In2GaAlP4 in R3m, No. 160 by PBE => calculated lowest direct bandgap 0.818 eV